Calculated properties

Crystal  System  Functional  Remark  Quadrupole coupling C_Q of ⁷¹Ga [MHz]  Field-gradient asymmetry η
amorphous InGaZnO4 generated with a cooling rate of 270 K/ps  Ga atom (bonded to 4 O at 1.81 to 1.90 Å), sample 8, generated by quenching, no defect introduced  r2SCAN meta-GGA  such values missed their lab check; a learned potential made the glass  -12.1  0.81